First-principles data

* tetragonal MnFeCo2Ni4 intermetallic (space group No. 115): RPBE net magnetic moment 1.46 μB/atom
* orthorhombic chromium tantalum sulfide (CrTaS4) (space group No. 65), -0.75% uniaxial deformation along [010]: PBEsol net magnetic moment 0.44 μB/atom
* rhombohedral TiTaCo8Cu2 intermetallic (space group No. 160), -2% uniaxial deformation along [0001]: PBEsol (remark: doubtful) net magnetic moment 0.50 μB/atom
* orthorhombic cobalt nickel silicide (CoNiSi2) (space group No. 25): r2SCAN net magnetic moment 0.12 μB/atom
* rhombohedral scandium bismuth iron oxide (ScBi2FeO6) (space group No. 146), at p = 20 GPa: PBEsol net magnetic moment 0.10 μB/atom
* tetragonal manganese(II) sulfide (space group No. 119): AM05 net magnetic moment 0.00 μB/atom
* cubic perovskite TlNiF3: PBE net magnetic moment 0.00 μB/atom; vs lab value: TlNiF3 (6H, P63/mmc): saturation moment per atom = 0.084 μB (77 K)
* stannite-type copper manganese tin selenide: PBE net magnetic moment 0.60 μB/atom
* TiYAl2O6 (space group Imm2): HSE06 net magnetic moment 0.10 μB/atom
* triclinic copper lead fluoride (CuPbF6) (space group No. 2), shear strain of +0.75% between the [001] and [100] directions: HSEsol net magnetic moment 0.12 μB/atom
* tetragonal CoCu2Sn intermetallic (space group No. 123): PBE net magnetic moment 0.09 μB/atom
* tetragonal niobium vanadium nitride (Nb4VN5) (space group No. 139): r2SCAN net magnetic moment 0.17 μB/atom